When a zinc-blende AlSb(110) slab is calculated with r2SCAN+rVV10, the surface energy is 0.8 J/m².
When the (103) face of Mn-Cu-Al compound MnCuAl2 [P4/mmm, #123] is calculated with r²SCAN, the surface energy is 1.5 J/m².